DFT results

Ba2SrReO6 (#148) by r²SCAN → Bader volume averaged over Ba sites 23.8 Å³, Bader volume averaged over Sr sites 15.3 Å³, Bader volume averaged over Re sites 9.2 Å³, Bader volume averaged over O sites 14.1 Å³
Au14GeSb (#38) by r²SCAN → Bader volume averaged over Au sites 18.2 Å³, Bader volume averaged over Ge sites 15.7 Å³, Bader volume averaged over Sb sites 18.7 Å³
Sr3Pt2Sn3 (#63) by r²SCAN → Bader volume averaged over Sr sites 20.3 Å³, Bader volume averaged over Pt sites 31.3 Å³, Bader volume averaged over Sn sites 31.7 Å³
K3AgSe4 (#71) by r2SCAN+rVV10 → Bader volume averaged over K sites 22.4 Å³, Bader volume averaged over Ag sites 27.3 Å³, Bader volume averaged over Se sites 37.3 Å³
Ac3Ru2O10 (C2/m) by r²SCAN → Bader volume averaged over Ac sites 20.6 Å³, Bader volume averaged over Ru sites 9.4 Å³, Bader volume averaged over O sites 13.0 Å³
Mn4(P4O13)(PO4)(P2O7) (#2) by r2SCAN+U → Bader volume averaged over Mn sites 7.7 Å³, Bader volume averaged over P sites 2.8 Å³, Bader volume averaged over O sites 15.1 Å³
Fe2V3Sb(PO4)6 (#1) by r2SCAN+U → Bader volume averaged over Fe sites 11.4 Å³, Bader volume averaged over V sites 7.8 Å³, Bader volume averaged over Sb sites 8.7 Å³, Bader volume averaged over P sites 2.8 Å³, Bader volume averaged over O sites 15.3 Å³
U3ScSb5 (#193) by r2SCAN+rVV10 → Bader volume averaged over U sites 22.8 Å³, Bader volume averaged over Sc sites 11.8 Å³, Bader volume averaged over Sb sites 30.7 Å³
KAs4O6(N3) (#191) by r²SCAN → Bader volume averaged over K sites 20.5 Å³, Bader volume averaged over As sites 18.1 Å³, Bader volume averaged over O sites 15.0 Å³, Bader volume averaged over N sites 14.7 Å³
C12H22O2 (#4) by r2SCAN+rVV10 → Bader volume averaged over C sites 8.7 Å³, Bader volume averaged over H sites 6.5 Å³, Bader volume averaged over O sites 15.3 Å³
Sn2SeCl2 (#166) by r2SCAN+rVV10 → Bader volume averaged over Sn sites 23.3 Å³, Bader volume averaged over Se sites 31.2 Å³, Bader volume averaged over Cl sites 32.1 Å³
Sc5MgRh4 (#123) by r²SCAN → Bader volume averaged over Sc sites 11.3 Å³, Bader volume averaged over Mg sites 21.7 Å³, Bader volume averaged over Rh sites 25.1 Å³
Fe3OF5 (#1) by r2SCAN+U → Bader volume averaged over Fe sites 9.1 Å³, Bader volume averaged over O sites 14.0 Å³, Bader volume averaged over F sites 13.0 Å³
Na2NpVO6 (#12) by r2SCAN+U → Bader volume averaged over Na sites 8.3 Å³, Bader volume averaged over Np sites 14.0 Å³, Bader volume averaged over V sites 6.9 Å³, Bader volume averaged over O sites 13.8 Å³
Ag6MnF12 (#148) by r2SCAN+U → Bader volume averaged over Ag sites 18.2 Å³, Bader volume averaged over Mn sites 6.3 Å³, Bader volume averaged over F sites 13.4 Å³
Mg3Ga (#139) by r²SCAN → Bader volume averaged over Mg sites 10.7 Å³, Bader volume averaged over Ga sites 48.9 Å³